Calculated properties

compound	system	functional	remark	mean electrostatic potential at layer 2's atoms minus layer 1's (from the bottom) [mV]	electron transfer upward from layer 1 to layer 2 [×10¹² cm⁻²]	mean electrostatic potential at layer 3's atoms minus layer 2's (from the bottom) [mV]	electron transfer upward from layer 2 to layer 3 [×10¹² cm⁻²]	mean electrostatic potential at layer 4's atoms minus layer 3's (from the bottom) [mV]	electron transfer upward from layer 3 to layer 4 [×10¹² cm⁻²]
a 5-layer stack of WSe2 in AbA BaB AcA CbC BcB stacking	sites lettered from the bottom, anions in capitals	r2SCAN+rVV10	not checked against measurements	6.8	-0.11	-47.6	1.44	-48.2	1.44